DFT results

| crystal | symmetry | system | theory | result |
|---|---|---|---|---|
| LaSi$_2$TaO$_8$ | I$\bar{4}$m2, No. 119 | - | PBE0@PBE | calculated direct gap E$_g$,dir 5.865 eV |
| tetragonal ZrOS | P4/nmm | (100) surface, 14.4 Å film | PBE | ionization potential (IP) 5.89 eV |
| EuAg$_5$ | P6/mmm, No. 191 | - | PBEsol | total magnetic moment per atom 1.19 μB per atom |
| CaMn$_2$P$_2$ | P$\bar{3}$m1, No. 164 | (11$\bar{2}$0)-oriented surface, 5.6 Å thick film | PBEsol | density of electronic states g(E) within roughly 0.2 eV on either side of the Fermi level 0.601 states/eV per atom; spin polarization ratio near the Fermi energy -19.62 %; max. atomic spin moment m$_s$ 2.599 μB |